Task: estimate the LDA result for TaPt₂Si₃ (Pmc2₁).
Answer: cell volume per atom 14.9 Å3/atom

Task: estimate the PET-MAD-S 1.6 (machine-learned potential) result for InGa2P2As (P3m1).
Answer: cell volume per atom 22.9 Å3/atom

Q: What does r2SCAN give for CuAu-I-type Ga₂AsSb?
A: The lowest zone-center optical phonon frequency (negative if imaginary) is 64.80 cm-1.

Q: What does SevenNet-0 (machine-learned potential) give for gamma-bismuth stannate?
A: The cell volume per atom is 14.1 Å3/atom.